NaAl4W3Re4O27 in Pc / DFT (r2SCAN) / reflectance R at λ = 633 nm 22 % / polarization contrast in reflectance at 633 nm 23 points / mean interband contribution to Im ε between 800 and 2500 nm 9.5 / ⟨σ_abs⟩/V over the 400–700 nm band for a small sphere in H₂O 3.7 μm² per μm³